Calculated properties

According to r2SCAN+rVV10, an isolated slab with 6 metal-atom layers built from bulk P21/c ZrO2 in the (001) orientation (bare 2×1 supercell of 54 Å² with 2 Gd substituting for Zr and 1 O vacancy, dopants in cation layer 2 from the surface) (remark: not checked against measurements; includes a lasting rearrangement of the host) has a mean bond-vector displacement upon doping in cation plane 1 from the face nearest the dopants of 0.74 angstrom, a mean bond-vector displacement upon doping in cation plane 2 from the face nearest the dopants of 0.44 angstrom, a mean bond-vector displacement upon doping in cation plane 3 from the face nearest the dopants of 0.07 angstrom, a mean bond-vector displacement upon doping in cation plane 4 from the face nearest the dopants of 0.03 angstrom, a mean bond-vector displacement upon doping in cation plane 5 from the face nearest the dopants of 0.01 angstrom and a mean bond-vector displacement upon doping in cation plane 6 from the face nearest the dopants of 0.01 angstrom. According to r2SCAN+rVV10, a slab model of the tetragonal Hf0.5Zr0.5O2 (101) surface (P42/nmc, free-standing, 6 cation layers) (indexed to a 3.6 × 3.6 × 5.2 Å unit cell, Hf and Zr on alternate planes, unpassivated slab, 2 Sm in place of Hf and 1 missing O per 45 Å² in-plane cell, dopants in the innermost layers) (remark: not checked against measurements; the doped film is only metastable) has a mean change on doping in the bond vectors of cation layer 1, counted from the surface, mean of both faces of 0.20 angstrom, a mean change on doping in the bond vectors of cation layer 2, counted from the surface, mean of both faces of 0.29 angstrom and a mean change on doping in the bond vectors of cation layer 3, counted from the surface, mean of both faces of 0.26 angstrom. At the r2SCAN+rVV10 level, a Pca2_1 ZrO2 (001) slab in vacuum (6 cation layers) (Ps ∥ c, 1×2, 2 OH⁻ added on the face the polarization points toward and 2 H⁺ on the opposite face, 1 Si for Zr per 53 Å² cell, dopants in the middle of the film) (remark: not checked against measurements) shows a mean bond-vector displacement upon doping in cation plane 1, counted from the positive polarization face of 0.05 angstrom, a mean bond-vector displacement upon doping in cation plane 2, counted from the positive polarization face of 0.07 angstrom, a mean bond-vector displacement upon doping in cation plane 3, counted from the positive polarization face of 0.24 angstrom, a mean bond-vector displacement upon doping in cation plane 4, counted from the positive polarization face of 0.35 angstrom, a mean bond-vector displacement upon doping in cation plane 5, counted from the positive polarization face of 0.15 angstrom and a mean bond-vector displacement upon doping in cation plane 6, counted from the positive polarization face of 0.10 angstrom.